DFT results

* the reaction NH2CH2CH2NH* → NH2CH2CH2N* + H* on Al/Ni-terminated NiAl(110): rev-vdW-DF2 N-H distance in the transition state (breaking bond) 1.40 Å, magnitude of the transition state's imaginary frequency (rigid slab) 1197 cm-1, net Bader charge on the adsorbate in the transition state -1.19 e, zero-point correction to the forward barrier -0.19 eV
* H-transfer step from adsorbed CH2C(CH2)NH to the Cu(111) surface, CH2C(CH2)NH* → CH2C(CH2)N* + H*: rev-vdW-DF2 N-H distance in the transition state (breaking bond) 1.69 Å, magnitude of the transition state's imaginary frequency (rigid slab) 1188 cm-1, net Bader charge on the adsorbate in the transition state -0.87 e, zero-point correction to the forward barrier -0.20 eV
* the reaction NH3* + I* → NH2* + HI* on N/Ti-terminated TiN(100): rev-vdW-DF2 N-H distance in the transition state (breaking bond) 2.90 Å, H-I distance in the transition state (forming bond) 1.64 Å, magnitude of the transition state's imaginary frequency (rigid slab) 173 cm-1, net Bader charge on the adsorbate in the transition state -0.55 e, zero-point correction to the forward barrier -0.22 eV
* the reaction Ta(NH)I3* → TaNI3* + H* on N-terminated ε-TaN(10-11): rev-vdW-DF2 (remark: a reactant or product has no intact minimum; further bonds break past the saddle) N-H distance in the transition state (breaking bond) 1.29 Å, magnitude of the transition state's imaginary frequency (rigid slab) 1202 cm-1, net Bader charge on the adsorbate in the transition state -0.55 e
* Mo(NH2)(PF3)3* dissociation to Mo(NH)(PF3)3* and H* on the Mo/N termination of β-Mo2N(001): rev-vdW-DF2 N-H distance in the transition state (breaking bond) 1.32 Å, magnitude of the transition state's imaginary frequency (rigid slab) 1079 cm-1, net Bader charge on the adsorbate in the transition state -1.09 e, zero-point correction to the forward barrier -0.19 eV
* H-transfer step from adsorbed CNH to the Mo(321) surface, CNH* → CN* + H*: rev-vdW-DF2 N-H distance in the transition state (breaking bond) 1.35 Å, magnitude of the transition state's imaginary frequency (rigid slab) 1277 cm-1, net Bader charge on the adsorbate in the transition state -1.44 e, zero-point correction to the forward barrier -0.19 eV
* CNH* dissociation to CN* + H* on Si-terminated PtSi(011) (cell axes ordered b < a < c): rev-vdW-DF2 (remark: the saddle is mainly another motion than the bond's breaking) N-H distance in the transition state (breaking bond) 1.05 Å, magnitude of the transition state's imaginary frequency (rigid slab) 126 cm-1, net Bader charge on the adsorbate in the transition state -0.45 e, zero-point correction to the forward barrier -0.03 eV
* the reaction NH2* → NH* + H* on Ru/Si-terminated CsCl-type RuSi(110): rev-vdW-DF2 N-H distance in the transition state (breaking bond) 1.40 Å, magnitude of the transition state's imaginary frequency (rigid slab) 1145 cm-1, net Bader charge on the adsorbate in the transition state -0.87 e, zero-point correction to the forward barrier -0.17 eV
* surface reaction CH3NH(a) → CH3N(a) + H(a) on the Si termination of TiSi(210) (unit cell axes b < c < a): rev-vdW-DF2 N-H distance in the transition state (breaking bond) 1.40 Å, magnitude of the transition state's imaginary frequency (rigid slab) 1252 cm-1, net Bader charge on the adsorbate in the transition state -1.19 e, zero-point correction to the forward barrier -0.18 eV
* CH2CNH* dissociation to CH2CN* + H* on Ni-terminated δ-Ni2Si(100) (cell axes ordered b < a < c): rev-vdW-DF2 N-H distance in the transition state (breaking bond) 1.29 Å, magnitude of the transition state's imaginary frequency (rigid slab) 927 cm-1, net Bader charge on the adsorbate in the transition state -0.16 e, zero-point correction to the forward barrier -0.21 eV
* N2H4* + F* → NH2NH* + HF* on Ir(111): rev-vdW-DF2 N-H distance in the transition state (breaking bond) 2.50 Å, H-F distance in the transition state (forming bond) 0.95 Å, magnitude of the transition state's imaginary frequency (rigid slab) 286 cm-1, net Bader charge on the adsorbate in the transition state -0.11 e
* H-transfer step from adsorbed (CH3)3CNH to the W(110) surface, (CH3)3CNH* → (CH3)3CN* + H*: rev-vdW-DF2 N-H distance in the transition state (breaking bond) 1.21 Å, magnitude of the transition state's imaginary frequency (rigid slab) 562 cm-1, net Bader charge on the adsorbate in the transition state -0.75 e, zero-point correction to the forward barrier -0.16 eV
* (CH3)3CNH* → (CH3)3CN* + H* on the Si-terminated tetragonal MoSi2(112) surface: rev-vdW-DF2 N-H distance in the transition state (breaking bond) 1.59 Å, magnitude of the transition state's imaginary frequency (rigid slab) 1090 cm-1, net Bader charge on the adsorbate in the transition state -1.23 e, zero-point correction to the forward barrier -0.19 eV
* the reaction NH2* + O* → NH* + OH* on Ni(111): rev-vdW-DF2 N-H distance in the transition state (breaking bond) 1.35 Å, H-O distance in the transition state (forming bond) 1.22 Å, magnitude of the transition state's imaginary frequency (rigid slab) 1526 cm-1, net Bader charge on the adsorbate in the transition state -1.21 e, zero-point correction to the forward barrier -0.18 eV
* H-transfer step from adsorbed CNH2 to the Ru(10-11) surface, CNH2* → CNH* + H*: rev-vdW-DF2 N-H distance in the transition state (breaking bond) 1.46 Å, magnitude of the transition state's imaginary frequency (rigid slab) 1322 cm-1, net Bader charge on the adsorbate in the transition state -0.60 e, zero-point correction to the forward barrier -0.26 eV
* the reaction CH3CNHCH2* → CH3CNCH2* + H* on Ni/Si-terminated NiSi(111): rev-vdW-DF2 N-H distance in the transition state (breaking bond) 1.38 Å, magnitude of the transition state's imaginary frequency (rigid slab) 1079 cm-1, net Bader charge on the adsorbate in the transition state -1.88 e, zero-point correction to the forward barrier -0.18 eV